Computed values

* Y12Nb3MoO27N (P1), (001) surface: r2SCAN specific surface energy 1.11 J/m^2
* Sn3Ge19Si4 (R3): r2SCAN+rVV10 calculated density 5.07 g/cm^3, E_compound − E_competing phases 28 meV per atom, cohesive energy of the solid 4.08 eV per atom
* cubic Bi12 Ir4 Li1 (Im-3, no. 204): r2SCAN+rVV10 shear modulus G 42 GPa, tensile modulus 109 GPa
* rhombohedral Gd1 Ni3 (R-3m, no. 166): r2SCAN E_form -0.32 eV per atom
* orthorhombic F24 Hf1 K3 Rh1 Sb3 (Pmm2, no. 25): r2SCAN volume 15.8 A^3/atom
* tetragonal Ir2 K1 Sb2 (I4/mmm, no. 139): r2SCAN+rVV10 total magnetic moment per atom 0.00 μB per atom
* triclinic Ag5 Al5 Be1 Mg1 Te12 (P1, no. 1): HSEsol volume 29.3 A^3/atom
* monoclinic Ag1 Bi1 Na11 Nb3 O16 (Cm, no. 8): r2SCANh E_form -2.11 eV per atom
* monoclinic N6 Tb5 Zr1 (C2/m, no. 12), (311) surface: r2SCAN WF 2.06 eV
* hexagonal ReB4 (rhenium tetraboride) (P6_3/mmc, no. 194): r2SCAN volume 8.0 A^3/atom
* SnS2 (R-3m): G0W0 with spin-orbit coupling calculated energy band gap 2.24 eV [expt.: SnS2 (2H, P-3m1): band gap = 2.2 eV (indirect)]
* orthorhombic Au1 Sb1 Te1 (Pnma, no. 62): r2SCAN calculated density 8.47 g/cm^3, cohesive energy of the solid 2.84 eV per atom, DOS at the Fermi level 0.218 per eV per atom
* monoclinic Cl1 Ga1 Mg1 S3 Zn1 (P2/c, no. 13): HSE06 calculated smallest valence-to-conduction band separation at the same k-point 3.91 eV, calculated density 3.09 g/cm^3, E_compound − E_competing phases 35 meV per atom
* hexagonal K1 N3 W2 (P-6m2, no. 187): r2SCAN total magnetic moment per atom 0.00 μB per atom
* monoclinic Cu2 Ge1 Hg1 Te4 (P2_1/m, no. 11): r2SCAN+rVV10 shear modulus G 18 GPa, tensile modulus 46 GPa
* hexagonal Al1 Mg4 Na1 (P-6m2, no. 187): r2SCAN+rVV10 bulk modulus B 34 GPa